DFT results

With HSE06@PBE, we obtain for the (10-10) surface of wurtzite CdS [P63mc] (7.3 Å film) an ionization potential of 6.6 eV. Measurements on CdS (P63mc) find an ionisation energy of 7.21 eV. With PBE+D3(BJ), we obtain for In3P2Sb [C2221] a volume of 29 Å³/atom. Calculations on the (010) surface of Ba2LaSbO6 [C2/m] (6.1 Å film) with PBEsol yield a surface energy of 1.1 J/m2. Calculations on a sheet of NbMo2ReS8 [Pm] (2 layers) with PBE+D3(BJ) yield a mean distance to the nearest neighbour of 2.399 Å, a height between the outermost atoms of 9.246 Å and a mean spacing of the layers of 6.030 Å. Calculations on an atomically thin sheet of FeCuCl4 [C2/m] (1-layer) with rev-vdW-DF2 yield a work function of 6.4 eV. With PBEsol, we obtain for the (10-10) surface plane of PtNi [R-3m] (5.4 Å slab) a magnetic moment of 0.6 μB/atom. Calculations on the (11-20) surface plane of YNaS2 [R-3m] (5.9 Å slab) with PBE yield an ionization potential of 4.5 eV. Calculations on Cd3SeTe2 [Imm2] with SevenNet-l3i5 (machine-learned potential) yield a volume of 34 Å³/atom. With PBE, we obtain for Al5Cu4Ni [Cm] a density of states within about 0.2 eV of the Fermi level of 0.241 states/eV per atom. With r2SCAN, we obtain for the point defect Mg_In in zinc-blende InSb [F-43m] (1 out of 16) a lattice constant a of 6.545 Å, a mean distance from the doped site to its 4 nearest neighbours of 2.799 Å and a change in volume per atom of -0.687 %. Calculations on GaAl3As4 [Amm2] with PET-OMAD-S (machine-learned potential) yield a volume of 23 Å³/atom. With PBEsol, we obtain for Al substituting for Zn in TiPdCdZn [Pmm2] (12.5% Al) a lattice constant a of 3.001 Å, a lattice constant b of 4.575 Å, a lattice constant c of 4.673 Å, a mean distance from the doped site to its 12 nearest neighbours of 2.836 Å and a change in volume per atom of 0.347 %. Calculations on a sheet of Mo2SSe3 [P2/m] (1 layer) with HSE06@PBE yield a calculated band gap of 2.1 eV. Calculations on the (010) surface of CaC2-II [C2/c] (4.1 Å film) with PBEsol yield an ionization potential of 5.9 eV. Calculations on the point defect Va_B^0 (next to 5 B and 1 C) in rhombohedral B4C [R-3m] (30-atom supercell, C-rich conditions) with PBE (remark: doubtful: it includes the strain energy of another functional's geometry) yield a formation energy of 4.3 eV. Calculations on theta-Al2O3 [C2/m] with PBE0@PBE yield a calculated band gap of 7.0 eV. As measured, it has a band gap of 7.4 eV (θ). Calculations on the (110) surface plane of chalcopyrite GaCuSe2 [I-42d] (6.0 Å slab) with HSE06 yield a calculated smallest direct gap of 1.962 eV. Measurements on bulk GaCuSe2 (chalcopyrite, I-42d) find a band gap of 1.68 eV (300 K). Calculations on the (001) surface plane of MoW2Si6 [C222] (6.6 Å slab) with PBE (remark: doubtful: it includes the strain energy of another functional's geometry) yield a surface energy of 2.0 J/m2. Calculations on the (11-20) surface plane of Al2GaAs3 [P3m1] (6.0 Å slab) with optB88-vdW yield an electron affinity of 5.0 eV. With r2SCAN, we obtain for Bi5Pt4P3 [R3] a volume of 22 Å³/atom. Calculations on ordered InSe0.5S0.5 [P63mc] with PBE+D3(BJ) yield a lattice constant a of 3.955 Å, a lattice constant c of 16.49 Å, a density of 5.064 g/cm³, a mean distance to the nearest neighbour of 2.598 Å and a mean spacing of the layers of 8.246 Å. With PET-MAD-S 1.6 (machine-learned potential), we obtain for the point defect In_Ga^0 in ordered In0.5Ga0.5N [P3m1] (relative to the pure elements, supercell of 36 atoms) a formation energy of 0.8 eV. Calculations on the (10-10) surface plane of NiAs-type VP (8.0 Å slab) with PW91 yield a density of states within about 0.2 eV of the Fermi level of 0.919 states/eV per atom. With PBEsol, we obtain for the point defect Va_Mg^0 (site 2 of 2) in ordered Mg0.375Cd0.25Zn0.375Se [Cmm2] (32-atom supercell) a mean outward shift of the defect site's first shell of neighbours of -0.152 Å and a largest shift of a host atom of 0.164 Å.